Calculations on Ag randomly substituted for W in W [#229] (concentration of 12.0 per 100 host sites) with DFT-PBEsol yield a density of states at the Fermi level of 0.54 states/(eV atom).